{"formula": "SnCo₈Sc₃", "sg": "#156", "case": "(011̄2) facet", "xc": "r2SCAN meta-GGA", "γ_surf [J/m2]": 1.93}
{"formula": "AlNiDy₄", "sg": "#216", "case": "(211) facet, spin-unpolarized", "xc": "r2SCAN meta-GGA", "γ_surf [J/m2]": 1.26}
{"formula": "NbNi4As2", "sg": "P42/mnm", "case": "(210) surface, no spin", "xc": "r2SCAN meta-GGA", "γ_surf [J/m2]": 1.60}
{"formula": "Sr8Bi4O17", "sg": "Cm", "case": "(110) surface", "xc": "r2SCAN meta-GGA", "remark": "perhaps lowered by a distortion", "γ_surf [J/m2]": 0.76}
{"formula": "tellurium dibromide", "sg": "#1", "case": "(010) facet", "xc": "r2SCAN+rVV10", "remark": "may be polar", "γ_surf [J/m2]": 0.18}
{"formula": "Rh₂ScSi₂", "sg": "#139", "case": "(001) facet", "xc": "r2SCAN meta-GGA", "γ_surf [J/m2]": 1.63}
{"formula": "RuPS", "sg": "#198", "case": "(210) facet", "xc": "r2SCAN+rVV10", "remark": "perhaps lowered by a distortion", "γ_surf [J/m2]": 0.98}
{"formula": "Ni₄Co₄Fe", "sg": "#164", "case": "(011̄3) facet", "xc": "r2SCAN meta-GGA", "γ_surf [J/m2]": 2.21}
{"formula": "dittmarite-type KMgPO₄·H₂O", "case": "(011) facet", "xc": "r2SCAN+rVV10", "remark": "may be polar", "γ_surf [J/m2]": 0.73}
{"formula": "RbInBr2", "sg": "R-3m", "case": "(10-11) surface", "xc": "r2SCAN+rVV10", "remark": "perhaps lowered by a distortion", "γ_surf [J/m2]": 0.18}
{"formula": "BeZnGe₂N₄", "sg": "#7", "case": "(110) facet", "xc": "r2SCAN meta-GGA", "remark": "may be polar", "γ_surf [J/m2]": 2.00}
{"formula": "AuSc₂", "sg": "#62", "case": "(101) facet", "xc": "r2SCAN meta-GGA", "γ_surf [J/m2]": 1.52}
{"formula": "C6H12PN3", "sg": "R3m", "case": "(11-23) surface", "xc": "r2SCAN meta-GGA", "γ_surf [J/m2]": 0.06}
{"formula": "AgLi₂Sb", "sg": "#216", "case": "(110) facet", "xc": "r2SCAN meta-GGA", "γ_surf [J/m2]": 0.53}
{"formula": "Li3Zn2SbO6", "sg": "C2/m", "case": "(10-1) surface", "xc": "r2SCAN meta-GGA", "γ_surf [J/m2]": 0.92}
{"formula": "yttrium thiophosphate", "sg": "#142", "case": "(213) facet", "xc": "r2SCAN meta-GGA", "γ_surf [J/m2]": 0.31}